Formula	Case	Functional	Remark	Result
bond scission in a free Re(OH) molecule yielding Re and OH	-	ωB97M-V//ωB97X-D3(BJ)	not checked against measurements; includes a large, rough spin-orbit shift	D_0 3.54 eV
*CH₃N(CH₂)CH₂C(CH₂)O + *O → *CH₂N(CH₂)CH₂C(CH₂)O + *OH on Cu(111)	-	optB88-vdW//rev-vdW-DF2	not checked against measurements	ΔEr (each adsorbed species calculated separately) 0.06 eV
gas-phase NH₂⁺ formation via e⁻ + SnH₂(NH₂)₂ → SnH₂(NH₂) + NH₂⁺ + 2e⁻	-	ωB97M-V//ωB97X-D3(BJ)	not checked against measurements	minimum energy thermochemically required for the reaction at 0 K 14.23 eV
InGaZnO₄ (amorphous, low density, 5.24 g/cm³)	Zn atom (bonded to 4 O; 3.43 Å from the defect) at an O vacancy holding two H (charge +2; as one H on metal and a hydroxyl; the missing O was bonded to 2 Ga and 1 Zn; nearest metals Ga at 1.7 Å, Ga at 1.9 Å, In at 4.0 Å, Ga at 4.0 Å and Zn at 4.2 Å)	r2SCAN meta-GGA	such values missed their lab check; a learned potential made the glass	⁶⁷Zn NMR quadrupolar coupling parameter C_Q 22.9 MHz; electric-field-gradient (EFG) asymmetry η 0.58
splitting of chemisorbed AlI₂ into adsorbed AlI and an iodine adatom on Al-terminated Al₃Ta(110)	-	harmonic transition-state theory on RPBE//rev-vdW-DF2	-	log₁₀ of the forward rate constant kf (s⁻¹) at 200 °C 8.4; log₁₀ of the forward rate constant kf (s⁻¹) at 300 °C 9.1; log₁₀ of the forward rate constant kf (s⁻¹) at 400 °C 9.5
CH₃CH₂CH₂CH₂(ads) → CH₃CH₂CH₂CH(ads) + H(ads) on the Rh(211) surface	-	rev-vdW-DF2	-	breaking C-H bond distance at the TS 1.64 Å; imaginary frequency of the transition state (magnitude, rigid slab) 768 1/cm; net QTAIM charge on the adsorbate in the transition state -0.15 e; zero-point energy contribution to the forward activation barrier -0.11 eV
amorphous gallium-zinc oxide (1:2 Ga:Zn)	Ga atom (with a share of the trapped electrons; neighbours O at 1.89, 1.89 and 1.98 Å; nearest metal Zn at 2.38 Å; 2.68 Å from the defect) at interstitial H (charge -1; as a hydroxyl; nearest metals Ga at 2.3 Å, Zn at 2.4 Å, Ga at 2.7 Å, Ga at 2.8 Å and Zn at 2.9 Å)	r2SCAN meta-GGA	not checked against measurements; a learned potential made the glass; metals trap two of the electrons, and in HSE06 such forms are almost never as stable as charge +1; without the cell's charged background, about 0.2 eV higher per unit of positive charge; with the core hole its sign may differ	Ga 1s binding energy shift in the initial-state approximation, relative to the Ga mean in the pristine film -0.52 eV; initial-state contribution to the Ga 1s binding energy shift, referenced to the same atom with no defect present -0.78 eV
the gas-phase protolysis TaF5 + HCl → TaClF4 + HF	-	ωB97M-V//ωB97X-D3(BJ)	this method missed its lab check on activation energies; the saddle lies below the separated products	activation enthalpy at 298 K relative to the separated reactants on the singlet surface 16.0 kJ mol⁻¹